We ran r2SCAN+rVV10 on ThOs$_{2}$Si$_{2}$ (space group I4/mmm, No. 139) and found that its mean density of states in a window of roughly ±0.4 eV centred on E$_{F}$ is 0.450 states/eV per atom.
We ran PBEsol on the $\mathrm{Pb_{In}}$ defect (12-fold site) in LaRhIn$_{5}$ (space group P4/mmm, No. 123) (1 in every 20 substituted) and found that its mean density of states in a window of roughly ±0.4 eV centred on E$_{F}$ is 0.426 states/eV per atom.
When TiAl$_{3}$ (space group C2/m, No. 12) is calculated with r²SCAN, the mean density of states in a window of roughly ±0.4 eV centred on E$_{F}$ is 0.543 states/eV per atom.
When YPtCu4 (space group F-43m) is calculated with TPSS, the mean density of states in a window of roughly ±0.4 eV centred on E$_{F}$ is 0.481 states/eV per atom.
When AuCu3-type LaSn$_{3}$ is calculated with r²SCAN, the mean density of states in a window of roughly ±0.4 eV centred on E$_{F}$ is 0.534 states/eV per atom.
We ran r2SCAN+rVV10 on the $\mathrm{Br_{S}}$ defect in Hf$_{2}$CS (space group R$\bar{3}$m, No. 166) (1 in every 7 substituted) and found that its mean density of states in a window of roughly ±0.4 eV centred on E$_{F}$ is 0.306 states/eV per atom.
When ordered Ge$_{0.5}$SiSn$_{0.5}$C (space group P3m1, No. 156) is calculated with r2SCAN+SOC, the mean density of states in a window of roughly ±0.4 eV centred on E$_{F}$ is 0.086 states/eV per atom.
When In2Al2N3P (space group Pmm2) is calculated with PBEsol, the mean density of states in a window of roughly ±0.4 eV centred on E$_{F}$ is 0.076 states/eV per atom.
We ran r²SCAN on BaCuRuAs$_{2}$ (space group I$\bar{4}$m2, No. 119) and found that its mean density of states in a window of roughly ±0.4 eV centred on E$_{F}$ is 0.700 states/eV per atom.
We ran PBEsol on RuIr$_{3}$O$_{8}$ (space group Cmmm, No. 65) and found that its mean density of states in a window of roughly ±0.4 eV centred on E$_{F}$ is 0.493 states/eV per atom.
We ran SCAN on the neutral $\mathrm{Va_{C}}$ defect in Ge$_{5}$C (space group P3m1, No. 156) (calculated in a cell of 24 atoms) and found that its mean density of states in a window of roughly ±0.4 eV centred on E$_{F}$ is 0.170 states/eV per atom.
When SrCd (space group Pm-3m) is calculated with r²SCAN, the mean density of states in a window of roughly ±0.4 eV centred on E$_{F}$ is 0.699 states/eV per atom.